DFT results

compound & symmetry & method & remark & excess enthalpy over a mechanical mixture of I4/mmm Mn8Si and I4/mmm Mn8Ge [meV atom⁻¹] \\
\hline
Mn16SiGe & C2/m & optB88-vdW & doubtful: it includes the strain energy of another functional's geometry & 1.072 \\